| formula | space group | system | theory | remark | result |
|---|---|---|---|---|---|
| gamma-MoC | P-6m2 | - | PW91 | - | N(E) within ~0.2 eV of EF 0.210 states/eV per atom; average Fermi velocity 5.677 10⁵ m/s |
| ZrVSi2 | Pmn21 | - | DFT-PBEsol | - | N(E) within ~0.2 eV of EF 0.644 states/eV per atom |
| ordered Ge0.875Sn0.125 | R3 | - | GFN1-xTB (tight binding) | - | N(E) within ~0.2 eV of EF 0.343 states/eV per atom |
| NbMo3As4 | Pm | +1% biaxial strain parallel to (001), zero out-of-plane strain | PW91 | - | N(E) within ~0.2 eV of EF 0.573 states/eV per atom |
| orthorhombic NiGe | - | ε_[100] = -1.6%, uniaxial | DFT-PBEsol | - | N(E) within ~0.2 eV of EF 0.301 states/eV per atom; energy relative to the unstrained structure 1.994 meV/atom; axial stress under uniaxial loading (tensile positive) -2.438 GPa |
| Sc3CoC4 | Immm | under biaxial strain of +1% in the (001) plane | DFT-PBE | - | N(E) within ~0.2 eV of EF 0.395 states/eV per atom; energy relative to the unstrained structure 2.607 meV/atom; average of the two in-plane principal stresses (tension taken as positive) 3.865 GPa |
| CoPtSi2 | Pmm2 | - | DFT-r2SCAN | doubtful | N(E) within ~0.2 eV of EF 0.459 states/eV per atom |
| ZrNb | R-3m | - | DFT (LDA) | - | N(E) within ~0.2 eV of EF 1.537 states/eV per atom; average Fermi velocity 4.696 10⁵ m/s |
| NbSi2C3 | P3m1 | - | r²SCAN+rVV10 | - | N(E) within ~0.2 eV of EF 0.347 states/eV per atom |
| TiNb2Si6 | C222 | - | PW91 | - | N(E) within ~0.2 eV of EF 0.264 states/eV per atom |
| HfSSe | P-6m2 | - | DFT-PBE | doubtful | N(E) within ~0.2 eV of EF 0.141 states/eV per atom |
| antiperovskite La3AlC | - | at the lattice parameters of La3InC | LAK | - | N(E) within ~0.2 eV of EF 0.517 states/eV per atom |
| Sn | Pm-3m | - | DFT (LDA) | - | N(E) within ~0.2 eV of EF 0.605 states/eV per atom |
| HfMoCN | P3m1 | - | WC | - | N(E) within ~0.2 eV of EF 0.691 states/eV per atom; average Fermi velocity 3.187 10⁵ m/s |
| MoNiSi4 | R-3m | at p = 2.5 GPa | LAK | doubtful | N(E) within ~0.2 eV of EF 0.173 states/eV per atom |
| W3Ta5 | P2/m | - | DFT-PBE | - | N(E) within ~0.2 eV of EF 0.795 states/eV per atom |
| NbMoCN | C2 | - | rSCAN | - | N(E) within ~0.2 eV of EF 0.153 states/eV per atom |
| PbMgSe2 | P-6m2 | - | rVV10 | doubtful | N(E) within ~0.2 eV of EF 0.289 states/eV per atom |
| ordered Fe3Ga0.5In0.5 | P4/mmm | at p = 10 GPa | DFT-PBEsol | - | N(E) within ~0.2 eV of EF 0.503 states/eV per atom; spin polarization ratio near the Fermi energy -11.60 %; largest on-site spin moment 2.318 μB |
| ordered Hf0.5Zr0.5N | P-6m2 | - | DFT (LDA) | - | N(E) within ~0.2 eV of EF 0.256 states/eV per atom |
| cubic Laves phase HfZn2 | - | - | DFT (LDA) | - | N(E) within ~0.2 eV of EF 1.107 states/eV per atom |
| Ba3Hg3As2P | P-6 | - | PBE+SOC | - | N(E) within ~0.2 eV of EF 0.413 states/eV per atom |
| MnAuAl4 | I422 | ε_[001] = +1.5%, uniaxial | WC | - | N(E) within ~0.2 eV of EF 0.432 states/eV per atom; spin polarization ratio near the Fermi energy 10.24 %; largest on-site spin moment 2.052 μB |
| Ru4N3 | I4/mmm | - | DFT-PBEsol | - | N(E) within ~0.2 eV of EF 1.078 states/eV per atom |